First-principles data

CH₂CH₂OH on Ru(0001) precovered with 1.3 ethylbenzene molecules per nm² (1.59 nm² cell, PhEt: ethylbenzene) was studied in rev-vdW-DF2, where its minimum adsorbate–surface C–Ru distance equals 2.17 angstrom, its minimum adsorbate–surface O–Ru distance equals 2.26 angstrom, its longest C-H bond length in the adsorbate equals 1.11 angstrom, its d(C–C) in the adsorbate equals 1.51 angstrom, its r(C–O) within the adsorbate equals 1.47 angstrom and its r(O–H) within the adsorbate equals 0.98 angstrom.